Calculated properties

| formula | space group | functional | log moment slope with log volume | hydrostatic bulk modulus [GPa] |
|---|---|---|---|---|
| Y2HfFe9 | R-3m | r2SCAN | 0.82 | 119 |
| V8Mo | I4/mmm | r2SCAN | 16.2 | 147 |
| Y4ZnGe3 | Pmm2 | r2SCAN | -2.27 | 79.3 |
| Sr2MnNbO6 | C2/c | r²SCAN+U | 0.25 | 151 |
| CoNi4Ru | C2/m | r2SCAN | 1.01 | 221 |
| Co2Ga3 | P-3m1 | r2SCAN | 5.57 | 139 |
| La3Zn2Ge2 | Immm | r2SCAN | 0.01 | 64.4 |
| ScFe3 | R-3m | r2SCAN | 0.83 | 122 |
| Ti4Co2Ga5 | P2/m | r2SCAN | 3.11 | 128 |
| Ti5Ga3O | P63/mcm | r2SCAN | 3.47 | 146 |
| Co2Ni9Pd | P4/mmm | r2SCAN | 0.54 | 210 |
| FePt6Au | P4/mmm | r2SCAN | 0.67 | 241 |